Calculated properties

formula & space group & system & theory & result \\
\hline
Na3MoO4 & I-42m & on the lattice of Na3CrO4 & TM & density of states within about 0.2 eV of the Fermi level 0.161 states/eV per atom; spin polarisation near the Fermi level 81.72 %; largest spin moment on one atom 0.658 μB \\
WRu2Ni3Al4 & P4mm & +3% uniaxial strain along [110], other dimensions held & GGA-PBEsol & density of states within about 0.2 eV of the Fermi level 0.631 states/eV per atom; uniaxial stress, positive in tension 9.577 GPa \\